Crystal & Case & Theory & Remark & Result \\
\hline
bare Ru(0001) & O atom (bonded to C, and to Ru of the surface; one of 2 alike) of intact adsorbed CO2, coverage 0.99 per nm² & PBEsol ΔSCF on r2SCAN+rVV10 geometries & not checked against measurements & core-level O 1s binding-energy shift (relative to O bonded to C in gaseous CO2, after adding the adsorbate-free surface's work function) -5.81 eV \\
amorphous In-Ga-Zn oxide (In:Ga:Zn = 3:1:2) & O atom (bonded to 3 In and 1 Zn at 1.97 to 2.32 Å), defect-free, quenched sample 7 & r2SCAN & such values missed their lab check; a learned potential made the glass & quadrupole coupling C_Q of ¹⁷O -3.87 MHz; field-gradient asymmetry η 0.32 \\
Ti(N(CH3)2)4 adsorbed on Si-terminated TiSi(210) (axes b < c < a) & - & rev-vdW-DF2 & this method missed its lab check; some starts fell apart, so it may be short-lived & adsorption energy (negative if bound) -1.87 eV; formation energy (against Ti(s), CH4(g), NH3(g) and H2(g)) 3.93 eV \\
gas-phase dissociation Ru(cod) → Ru + cod & cod: 1,5-cyclooctadiene & ωB97M-V//ωB97X-D3(BJ) & not checked against measurements; an atom's spin-orbit lowering may be too small & bond dissociation energy at 0 K 2.89 eV \\
(100)-oriented t-HfO$_{2}$ (P42/nmc) between two molybdenum (110) electrodes shorted together & 8 cation planes thick, clamped to the polar phase's lattice, pseudocubic indices, fourfold axis in the plane along the polar phase's long axis, bcc Mo strained to fit the film, abrupt single-domain model & r2SCAN+rVV10 & not checked against measurements & out-of-plane zero-field polarization of the structure in the film's middle (counted from cubic fluorite) 0.8 μC/cm²; electric displacement field in the film's middle 0.9 μC/cm²; out-of-plane strain in the film's middle (relative to the bulk at the same in-plane lattice) 0.1 % \\
a-InGaZnO$_{4}$ with 6.9 OH/nm² & reaction O-H* + O-SiH3* → (O)2SiH2* + H2 (later ligand exchange; following O-H* + SiH3(NiPr2) → O-SiH3* + HNiPr2; the grafted Si is bonded to one O of the surface), 1.16 nm² surface cell & HSE06-D3(BJ)//r2SCAN+rVV10 & r2SCAN+rVV10 missed its lab check on barriers; a higher saddle may lie on the way; may be largely strain; one patch of a glass that a learned potential made & activation barrier 1.19 eV; reverse barrier (from the adsorbed products) 1.90 eV \\
Mg and Si co-doped wurtzite AlN (16.7% and 16.7% of cation sites, respectively) & (0001) film, biaxial strain ε = -3%, one Al$_{32}$Mg$_{8}$Si$_{8}$N$_{48}$ quasirandom cell, no domain walls & PBEsol & not checked against measurements & piezoelectric constant e33 0.98 C/m²; piezoelectric constant e31 -0.79 C/m²; piezoelectric constant e15 -0.57 C/m²; piezoelectric constant e31,f of a clamped film -1.06 C/m² \\
missing N atom near the interface of an Al$_{2}$O$_{3}$ film on GaN(0001) & d = 4.1 Å from interface 1 into GaN, (0001) Ga-face of GaN abutting Al$_{2}$O$_{3}$, NN: 4 Ga & HSE06 & one site in one model; shallow levels aren't counted & stable charge with the Fermi level at the VBM of GaN 3 e; stable charge with the Fermi level at the CBM of GaN -1 e \\